First-principles data

1. Mg2CdIn6Ge3P12 [I222]: DFT-r2SCAN mean atomic volume 24 Å3/atom
2. N5Ti4Zn [No. 87]: DFT-r2SCAN energy width ΔE of the transparent range above the lowest plasmon resonance 0.00 eV, hyperbolic bandwidth 0.00 eV, chroma 22, color coordinate L* 56, a* 22, b* component in CIE L*a*b* color space 1